Calculated properties

Calculations on Ta substituting for Al (Ta<sub>Al</sub>) in 2H-aluminum nitride (charge 0, spin 1, about C3v symmetry, nucleus: Ta with 5 N at 2.04 to 2.65 Å, part of the defect and with the most spin) with HSE (remark: transition-metal guests' couplings missed their lab check; much of the isotropic part may be the PAW potential's error; the PAW potential made test molecules' isotropic parts too large; the orbital term is left out, and may be large; the isotropic part lacks core polarization; in a test radical the isotropic part was over 25% off the all-electron value) yield an isotropic ¹⁸¹Ta hyperfine coupling a of -318 MHz.

Calculations on the N-Ta pair (N<sub>O</sub>–Ta<sub>Zr</sub>) in m-zirconia (charge +1, spin 1/2, on the O site with 3 Zr at a mean 2.09 Å, about C1 symmetry, nucleus: Ta with 6 O at 1.93 to 2.20 Å and 1 N at 2.03 Å, part of the defect, 2.03 Å from the atom with the most spin) with DD-PBE0 on HSE06 geometries (remark: transition-metal guests' couplings missed their lab check; this charge is never the stable one; the PAW potential made test molecules' isotropic parts too large; the isotropic part lacks core polarization) yield an isotropic ¹⁸¹Ta hyperfine coupling a of -69.3 MHz.

Calculations on Ta substituting for Hf (Ta<sub>Hf</sub>) in HZO in Pc (polar orthorhombic phase, Hf and Zr in alternate (001) planes, charge -1, spin 1, about C1 symmetry, nucleus: Ta with 7 O at 2.11 to 2.30 Å, part of the defect and with the most spin) with HSE (remark: transition-metal guests' couplings missed their lab check; much of the isotropic part may be the PAW potential's error; the PAW potential made test molecules' isotropic parts too large; the orbital term is left out, and may be large; the isotropic part lacks core polarization; in a test radical the isotropic part was over 25% off the all-electron value) yield an isotropic ¹⁸¹Ta hyperfine coupling a of -433 MHz.